DFT results

bare Mo(110) versus AlN(0001), with NH2 on three in four of the top Al atoms and NH3 on the rest, initial uptake of MoOCl4 with no inhibitor, precursor pressure of 10 Pa by transition-state theory on optB88-vdW//r²SCAN+rVV10 (no better than guessing on published processes) (remark: r2SCAN+rVV10 missed its lab check on sticking probabilities; first steps on ideal surfaces, not a film's selectivity; this approach missed its lab check on selectivity; uptake on Mo(110) may be too high) → lg of the substrate-to-substrate uptake rate ratio, Mo(110) divided by AlN, T = 250 °C 3.8, lg of the substrate-to-substrate uptake rate ratio, Mo(110) divided by AlN, T = 400 °C 4.1, lg of the substrate-to-substrate uptake rate ratio, Mo(110) divided by AlN, T = 550 °C 4.2